DFT results

C₁₈H₁₄O₂S₂ in P1̄, no. 2, under an applied pressure of 4 GPa / HSE06+D3(BJ) (remark: doubtful) / hole mass (harmonic mean over directions) 1.247 m_e
Ga₂N₇Sc₃Y₂ in I4mm, no. 107 / r2SCAN / hole mass (harmonic mean over directions) 0.383 m_e
C₄H₁₂I₄N₂ in P1̄, no. 2, under an applied pressure of 3 GPa / rVV10 / hole mass (harmonic mean over directions) 1.205 m_e
Be₃Hg₂Se₃Te₂ in Cm, no. 8, -2% strain applied along the [010] axis / r2SCAN / hole mass (harmonic mean over directions) 0.372 m_e / energy relative to the unstrained cell 2.287 meV/atom / uniaxial stress, positive in tension -1.544 GPa
Au₃FrK₂Sb₂ in R3̄m, no. 166 / r2SCAN / hole mass (harmonic mean over directions) 0.382 m_e
rhombohedral lanthanum gallium oxide / r2SCAN (remark: doubtful) / hole mass (harmonic mean over directions) 1.320 m_e
ordered MgPb₂I₅.₅Br₀.₅ in Pm, no. 6 / vdW-DF-C09 / hole mass (harmonic mean over directions) 0.728 m_e
LiTlBr2Cl2 in Cm / r2SCAN (remark: doubtful) / hole mass (harmonic mean over directions) 1.245 m_e
C₈H₈Cl₄ in P2₁/c, no. 14 / r²SCAN+rVV10+SOC / hole mass (harmonic mean over directions) 1.736 m_e
BaSe₃Si in C2/m, no. 12 / PBEsol+D3(BJ) (remark: doubtful) / hole mass (harmonic mean over directions) 1.050 m_e
Ba₂BiNbO₆ in C2/m, no. 12 / r2SCAN (remark: doubtful) / hole mass (harmonic mean over directions) 0.392 m_e
AgAl₂CuS₂Te₂ in C2, no. 5, P1-ordered, unlike-pair fraction 50% / AM05 (remark: doubtful) / hole mass (harmonic mean over directions) 0.541 m_e
CdInLiSe₃ in Cm, no. 8, ε_biax = +3% in the (010) plane / PBEsol+D3(BJ) (remark: doubtful) / hole mass (harmonic mean over directions) 0.407 m_e
O1-nickel(IV) oxide in P3̄m1, no. 164, +3% strain applied along the [0001] axis / rVV10 (remark: doubtful: it relaxed to a cell whose proportions differ from the given one's by over 8%) / hole mass (harmonic mean over directions) 3.412 m_e / energy relative to the unstrained cell 1.134 meV/atom / uniaxial stress, positive in tension 1.127 GPa
O₆TeW in P3, no. 143 / LDA / hole mass (harmonic mean over directions) 6.023 m_e
BiOS₂Sb in Cmc2₁, no. 36 / PBEsol / hole mass (harmonic mean over directions) 0.453 m_e
Mg2SeS in P-4m2, -2% uniaxial strain along [100] / GLLB-SC (remark: doubtful) / hole mass (harmonic mean over directions) 0.722 m_e
wurtzite gallium monoarsenide in P6₃mc, no. 186, ε_biax = -3% in the (112̄0) plane / TASK / hole mass (harmonic mean over directions) 0.215 m_e; vs experimental value: unstrained GaAs (phase not stated): hole mass = 0.082 m_e (4 K)
AlB₆P₇ in R3, no. 146 / r2SCAN / hole mass (harmonic mean over directions) 0.288 m_e
Pb₄Se₅Zn in R3̄m, no. 166 / r2SCAN / hole mass (harmonic mean over directions) 0.152 m_e
PbCO3 in Pmmn, at 8 GPa / revTPSS (remark: doubtful) / hole mass (harmonic mean over directions) 2.310 m_e
In₆S₃Se₂Te in P3m1, no. 156 / r²SCAN+D3(BJ) / hole mass (harmonic mean over directions) 0.319 m_e / median energy of the optical transitions 4.603 eV
CClN in I4mm, no. 107 / r²SCAN+D3(BJ) (remark: doubtful) / hole mass (harmonic mean over directions) 1.677 m_e
Zr3TiO8 in P-43m, at 2.5 GPa / r²SCAN+rVV10 (remark: doubtful) / hole mass (harmonic mean over directions) 2.323 m_e